Computed values

At the MACE-MPA-0 (machine-learned potential) level, Hf4TiCN4 in R3m (-3% biaxial strain in the (0001) plane) shows an elastic strain energy of 35.75 meV/atom and an average of the two in-plane principal stresses (tension taken as positive) of -17.36 GPa.
At the DFT (PBE) level, rhombohedral GeSi2N4 in R3m (-1.5% uniaxial strain along [0001]) shows an elastic strain energy of 4.021 meV/atom and a tension-positive uniaxial stress of -9.586 GPa.
According to PET-MAD-S 1.6 (machine-learned potential), orthorhombic KSn3P3 in Pnma (-1.2% uniaxial strain along [010]) has an elastic strain energy of 0.911 meV/atom and a tension-positive uniaxial stress of -0.844 GPa.
According to rigid-ion Morse (force field), monoclinic GeSi2O6 in C2 (+1% biaxial strain in the (001) plane) has an elastic strain energy of 0.626 meV/atom and an average of the two in-plane principal stresses (tension taken as positive) of 0.717 GPa.
According to DFT (PBEsol), rhombohedral ZrNb5N6 in R32 (+1.5% biaxial strain in the (10-10) plane) has an elastic strain energy of 9.629 meV/atom and an average of the two in-plane principal stresses (tension taken as positive) of 9.483 GPa.
At the DFT (PBE) level, rutile-type ZrO2 in P42/mnm (-1.5% biaxial strain in the (001) plane) shows an elastic strain energy of 6.113 meV/atom and an average of the two in-plane principal stresses (tension taken as positive) of -5.068 GPa.
According to DFT (PBEsol), ZnSe (-1% biaxial strain in the (001) plane) has an elastic strain energy of 1.300 meV/atom and an average of the two in-plane principal stresses (tension taken as positive) of -0.818 GPa.
According to DFT (PBEsol), rhombohedral Mg3Al2O6 in R3m (+1.6% biaxial strain in the (0001) plane) has an elastic strain energy of 5.189 meV/atom and an average of the two in-plane principal stresses (tension taken as positive) of 4.952 GPa.
At the RPBE level, rhombohedral MgZnO2 in R3m (+1.2% biaxial strain in the (0001) plane) shows an elastic strain energy of 2.478 meV/atom and an average of the two in-plane principal stresses (tension taken as positive) of 2.711 GPa.
At the PET-MAD-S 1.6 (machine-learned potential) level, tetragonal Zr4CAs4 in I4/mmm (+4.5% biaxial strain in the (001) plane) shows an elastic strain energy of 48.00 meV/atom and an average of the two in-plane principal stresses (tension taken as positive) of 6.401 GPa.
According to Stillinger-Weber (force field), Zn3S2Se in P3m1 (-4.5% biaxial strain in the (0001) plane, other dimensions held) has an elastic strain energy of 67.74 meV/atom and an average of the two in-plane principal stresses (tension taken as positive) of -15.12 GPa.
At the PET-OMat-S (machine-learned potential) level, tetragonal Fe3Co2Ni in P4/mmm (-1.2% biaxial strain in the (001) plane) shows an elastic strain energy of 0.775 meV/atom and an average of the two in-plane principal stresses (tension taken as positive) of -0.766 GPa.